Simulation summary

Compound & Symmetry & System & Functional & Remark & Result \\
\hline
rhombohedral IKO$_3$ & - & relaxed from R3m & DFT (r2SCAN) & doubtful & mean nearest-neighbour (NN) spacing 2.044 Å; c lattice constant 7.865 Å; shortest distance between potassium and a neighbouring atom 2.947 Å \\
MnFe3PdNi3 & P4mm & +1% uniaxial strain along [110], other dimensions held & DFT (PBE) & - & mean nearest-neighbour (NN) spacing 2.536 Å; shortest Pd–X distance (X in the first shell) 2.633 Å; longest Pd–neighbour distance in the first coordination sphere 2.751 Å \\
BaFeO$_3$ & P6$_3$/mmc, No. 194 & sheared by +6.75% between the [1$\bar{1}$00] and [11$\bar{2}$0] axes & DFT (PBEsol) & - & mean nearest-neighbour (NN) spacing 2.048 Å; shortest Ba–X distance (X in the first shell) 2.730 Å; longest Ba–neighbour distance in the first coordination sphere 3.034 Å \\
C$_5$Si$_4$Sn & P3m1, No. 156 & sheared by +1.12% between the [1$\bar{1}$00] and [11$\bar{2}$0] axes & DFT (PBE) & - & mean nearest-neighbour (NN) spacing 1.909 Å; shortest C–X distance (X in the first shell) 1.850 Å; longest C–neighbour distance in the first coordination sphere 2.066 Å \\
B2 CoAl & Pm-3m & +2.25% uniaxial strain along [001], other dimensions held & DFT (PBEsol) & - & mean nearest-neighbour (NN) spacing 2.463 Å; shortest Al–X distance (X in the first shell) 2.463 Å; longest Al–neighbour distance in the first coordination sphere 2.463 Å \\
Cs2Ag4Cl4IBr & Pm & -2.4% uniaxial strain along [001], other dimensions held & DFT (PBEsol) & - & mean nearest-neighbour (NN) spacing 2.734 Å; shortest Ag–X distance (X in the first shell) 2.545 Å; longest Ag–neighbour distance in the first coordination sphere 2.904 Å \\
AuP$_2$SbSe$_6$ & C2, No. 5 & using the AgP$_2$SbSe$_6$ cell parameters & r2SCAN+D3(BJ) & - & mean nearest-neighbour (NN) spacing 2.285 Å; average of the 6 shortest interatomic distances from the Au site 2.922 Å \\
HfNb$_3$S$_8$ & I$\bar{4}$2m, No. 121 & using the HfZr$_3$S$_8$ cell parameters & DFT (PBE) & - & mean nearest-neighbour (NN) spacing 2.514 Å; average distance from the Nb site to the atoms in its nearest-neighbour shell 2.602 Å \\
Al$_2$AsSb & P3m1, No. 156 & using the Ga$_2$AsSb cell parameters & DFT (PBEsol) & - & mean nearest-neighbour (NN) spacing 2.511 Å; average of the 4 shortest interatomic distances from the Al site 2.554 Å \\
Nb$_2$O$_9$Pb$_3$Sn & Cm, No. 8 & using the Pb$_3$Ti$_2$SnO$_9$ cell parameters & DFT (r2SCAN) & - & mean nearest-neighbour (NN) spacing 2.112 Å; average distance from the Nb site to the atoms in its nearest-neighbour shell 2.004 Å \\
CdH2O2 & P-3m1 & +4.5% uniaxial strain along [11-20], other dimensions held & r2SCAN+rVV10 & - & mean nearest-neighbour (NN) spacing 1.238 Å; shortest O–X distance (X in the first shell) 0.970 Å; longest O–neighbour distance in the first coordination sphere 0.970 Å \\
S$_4$SnZr & P3m1, No. 156 & sheared by +1.5% between the [1$\bar{1}$00] and [0001] axes & PBE+D3(BJ) & - & mean nearest-neighbour (NN) spacing 2.565 Å; shortest Sn–X distance (X in the first shell) 2.572 Å; longest Sn–neighbour distance in the first coordination sphere 2.579 Å \\
Ga$_2$InP$_3$ & Imm2, No. 44 & using the InGa$_2$As$_3$ cell parameters & DFT (LDA) & - & mean nearest-neighbour (NN) spacing 2.451 Å; average of the 4 shortest interatomic distances from the P site 2.492 Å \\
NiGa2Se4 & I-42m & +1% biaxial strain in the (001) plane, other dimensions held & DFT (PBE) & - & mean nearest-neighbour (NN) spacing 2.406 Å; shortest Se–X distance (X in the first shell) 2.378 Å; longest Se–neighbour distance in the first coordination sphere 2.474 Å \\
HfSi2N4 & R3m & on the lattice of GeSi2N4 & DFT (PBEsol) & - & mean nearest-neighbour (NN) spacing 1.811 Å; average distance from the Hf site to the atoms in its nearest-neighbour shell 1.995 Å \\
AlH$_6$Li$_3$ & R$\bar{3}$, No. 148 & +3% uniaxial deformation along [0001], cell otherwise fixed & DFT (PBEsol) & - & mean nearest-neighbour (NN) spacing 1.800 Å; shortest H–X distance (X in the first shell) 1.749 Å; longest H–neighbour distance in the first coordination sphere 2.077 Å \\
Mn$_4$SeTe$_3$ & P4mm, No. 99 & +1% biaxial strain parallel to (001), zero out-of-plane strain & rev-vdW-DF2 & - & mean nearest-neighbour (NN) spacing 2.594 Å; shortest Te–X distance (X in the first shell) 2.658 Å; longest Te–neighbour distance in the first coordination sphere 2.663 Å \\
PtSeTe & - & two-dimensional (2D) nanosheet, -0.5% equibiaxial in-plane strain & PBE+D3(BJ) & - & mean nearest-neighbour (NN) spacing 2.604 Å; vertical distance between the top and bottom atoms 12.86 Å; shortest Pt–X distance (X in the first shell) 2.581 Å; longest Pt–neighbour distance in the first coordination sphere 2.645 Å \\
PbS$_2$Se$_2$Sn$_3$ & - & two-dimensional (2D) nanosheet, +1.5% equibiaxial in-plane strain & DFT (PBEsol) & - & mean nearest-neighbour (NN) spacing 2.639 Å; vertical distance between the top and bottom atoms 2.834 Å; shortest Pb–X distance (X in the first shell) 2.650 Å; longest Pb–neighbour distance in the first coordination sphere 3.102 Å \\
NbSe$_2$ & - & two-dimensional (2D) nanosheet & DFT (PBEsol) & - & mean nearest-neighbour (NN) spacing 2.588 Å; vertical distance between the top and bottom atoms 3.344 Å; a-axis length 3.421 Å; average of the 6 shortest interatomic distances from the Nb site 2.588 Å \\
HfO$_5$W & Pmn2$_1$, No. 31 & using the TiWO$_5$ cell parameters & DFT (PBE) & - & mean nearest-neighbour (NN) spacing 1.869 Å; average distance from the Hf site to the atoms in its nearest-neighbour shell 1.964 Å \\
AlAs$_3$P$_2$Sb$_4$ & I$\bar{4}$m2, No. 119 & using the In$_4$AlP$_2$As$_3$ cell parameters & DFT (PBEsol) & - & mean nearest-neighbour (NN) spacing 2.506 Å; average of the 4 shortest interatomic distances from the Sb site 2.613 Å \\
K$_3$P & P6$_3$/mmc, No. 194 & sheared by +3.6% between the [1$\bar{1}$00] and [0001] axes & DFT (PBE) & - & mean nearest-neighbour (NN) spacing 3.309 Å; shortest P–X distance (X in the first shell) 3.298 Å; longest P–neighbour distance in the first coordination sphere 3.804 Å \\
MoW & P3m1, No. 156 & using the TiW cell parameters & DFT (r2SCAN) & - & mean nearest-neighbour (NN) spacing 2.799 Å; average of the 12 shortest interatomic distances from the Mo site 2.867 Å \\
Ba3ZrHf2O9 & P4/mmm & +3% uniaxial strain along [001], other dimensions held & DFT (LDA) & - & mean nearest-neighbour (NN) spacing 2.245 Å; shortest O–X distance (X in the first shell) 2.064 Å; longest O–neighbour distance in the first coordination sphere 2.152 Å \\
AlGa$_2$InP$_4$ & Pm, No. 6 & +1.5% biaxial strain parallel to (010), zero out-of-plane strain & DFT (PBE) & - & mean nearest-neighbour (NN) spacing 2.427 Å; shortest Al–X distance (X in the first shell) 2.387 Å; longest Al–neighbour distance in the first coordination sphere 2.466 Å \\
PbSi & I$\bar{4}$m2, No. 119 & using the SiSn cell parameters & DFT (PBEsol) & - & mean nearest-neighbour (NN) spacing 2.753 Å; average of the 6 shortest interatomic distances from the Pb site 2.832 Å \\
Zr3Cu4Si2 & P-62m & on the lattice of Zr3Cu4Ge2 & DFT (PBEsol) & - & mean nearest-neighbour (NN) spacing 2.512 Å; average of the 9 shortest interatomic distances from the Si site 2.660 Å \\
AsIn$_3$NP & P3m1, No. 156 & +4.5% biaxial strain parallel to (0001), zero out-of-plane strain & DFT (PBE) & - & mean nearest-neighbour (NN) spacing 2.461 Å; shortest In–X distance (X in the first shell) 2.204 Å; longest In–neighbour distance in the first coordination sphere 2.730 Å \\
HfNbSi$_4$Ti$_2$ & Pmmm, No. 47 & +2% biaxial strain parallel to (001), zero out-of-plane strain & DFT (PBEsol) & - & mean nearest-neighbour (NN) spacing 2.618 Å; shortest Si–X distance (X in the first shell) 2.583 Å; longest Si–neighbour distance in the first coordination sphere 3.007 Å \\
AlAs$_2$Ga & R3m, No. 160 & using the GaAlP$_2$ cell parameters & DFT (PBE) & - & mean nearest-neighbour (NN) spacing 2.383 Å; average of the 4 shortest interatomic distances from the As site 2.384 Å \\
GeSi$_5$ & C2/m, No. 12 & -1.5% uniaxial deformation along [001], cell otherwise fixed & DFT (PBEsol) & - & mean nearest-neighbour (NN) spacing 2.347 Å; shortest Ge–X distance (X in the first shell) 2.384 Å; longest Ge–neighbour distance in the first coordination sphere 2.436 Å \\